DFT results

[a dielectric-dependent hybrid+SOC] β-Ga2O3/β-AlGaO3 on β-Ga2O3(−201) (remark: this method failed a lab check: barrier for holes): hole barrier from β-Ga₂O₃ into β-AlGaO₃ = 0.154 eV
[a dielectric-dependent hybrid+SOC] BaTiO₃/SrZrO₃ heterojunction, coherently strained to (001)-oriented Y₀.₅Bi₀.₅Al₀.₂₅Lu₀.₇₅O₃: hole barrier from BaTiO₃ into SrZrO₃ = 0.895 eV, calculated energy gap of BaTiO₃ = 3.148 eV, calculated energy gap of SrZrO₃ = 5.880 eV
[a dielectric-dependent hybrid+SOC] LaGaO₃/SrTiO₃ heterojunction, coherently strained to (001)-oriented SrTiO₃: hole barrier from LaGaO₃ into SrTiO₃ = -0.323 eV, calculated energy gap of LaGaO₃ = 5.777 eV, calculated energy gap of SrTiO₃ = 3.447 eV
[a dielectric-dependent hybrid+SOC] AgTa0.5Nb0.5O3/PbTiO3 on PrScO3(001): hole barrier from AgTa₀.₅Nb₀.₅O₃ into PbTiO₃ = -0.434 eV, calculated energy gap of AgTa₀.₅Nb₀.₅O₃ = 2.628 eV, calculated energy gap of PbTiO₃ = 2.304 eV
[a dielectric-dependent hybrid+SOC] NaTaO₃/K₀.₅Na₀.₅TaO₃ heterojunction, coherently strained to (001)-oriented NaTaO₃: hole barrier from NaTaO₃ into K₀.₅Na₀.₅TaO₃ = -0.160 eV, calculated energy gap of NaTaO₃ = 4.481 eV, calculated energy gap of K₀.₅Na₀.₅TaO₃ = 4.052 eV
[a dielectric-dependent hybrid+SOC] PbSn₀.₅Ti₀.₅O₃/Ba₀.₅Pb₀.₅TiO₃ heterojunction, coherently strained to (001)-oriented Ba₀.₅Pb₀.₅TiO₃: hole barrier from PbSn₀.₅Ti₀.₅O₃ into Ba₀.₅Pb₀.₅TiO₃ = -0.106 eV, calculated energy gap of PbSn₀.₅Ti₀.₅O₃ = 3.208 eV, calculated energy gap of Ba₀.₅Pb₀.₅TiO₃ = 2.553 eV
[a dielectric-dependent hybrid+SOC] β-Al₀.₇₅In₀.₂₅GaO₃/β-AlGaO₃ heterojunction, coherently strained to (001)-oriented β-Ga₂O₃ (remark: this method failed a lab check: barrier for holes): hole barrier from β-Al₀.₇₅In₀.₂₅GaO₃ into β-AlGaO₃ = 0.064 eV
[a dielectric-dependent hybrid+SOC] β-Al0.25In0.25Ga1.5O3/β-In0.5Ga1.5O3 on β-Al0.25In0.25Ga1.5O3(010) (remark: this method failed a lab check: barrier for holes): hole barrier from β-Al₀.₂₅In₀.₂₅Ga₁.₅O₃ into β-In₀.₅Ga₁.₅O₃ = -0.025 eV
[a dielectric-dependent hybrid+SOC] BaTiO₃/YInO₃ heterojunction, coherently strained to (001)-oriented PrScO₃: hole barrier from BaTiO₃ into YInO₃ = 0.314 eV, calculated energy gap of BaTiO₃ = 3.127 eV, calculated energy gap of YInO₃ = 4.770 eV
[a dielectric-dependent hybrid+SOC] LaAl₀.₇₅Y₀.₂₅O₃/LaGa₀.₅Sc₀.₅O₃ heterojunction, coherently strained to (001)-oriented SrTiO₃: hole barrier from LaAl₀.₇₅Y₀.₂₅O₃ into LaGa₀.₅Sc₀.₅O₃ = -0.020 eV, calculated energy gap of LaAl₀.₇₅Y₀.₂₅O₃ = 6.404 eV, calculated energy gap of LaGa₀.₅Sc₀.₅O₃ = 6.711 eV
[a dielectric-dependent hybrid+SOC] BaZr₀.₅Sn₀.₅O₃/BiYO₃ heterojunction, coherently strained to (001)-oriented BaZr₀.₇₅Hf₀.₂₅O₃: hole barrier from BaZr₀.₅Sn₀.₅O₃ into BiYO₃ = -1.289 eV, calculated energy gap of BaZr₀.₅Sn₀.₅O₃ = 6.298 eV, calculated energy gap of BiYO₃ = 3.630 eV
[a dielectric-dependent hybrid+SOC] β-Al₁.₂₅Ga₀.₇₅O₃/β-Ga₂O₃ heterojunction, coherently strained to (001)-oriented β-Al₁.₅In₀.₂₅Ga₀.₂₅O₃ (remark: this method failed a lab check: barrier for holes): hole barrier from β-Al₁.₂₅Ga₀.₇₅O₃ into β-Ga₂O₃ = -0.195 eV